DFT results

formula & space group & system & theory & remark & DOS near EF (about ±0.4 eV) [states/eV per atom] \\
\hline
6R-tantalum diselenide & R3m & Sn_Se (site 4 of 4), 6.25% Sn-doped & r²SCAN+rVV10 & doubtful: the cells may differ in a second way, such as a distortion that only some of them made, so their differences needn't come from the stated change & 0.508 \\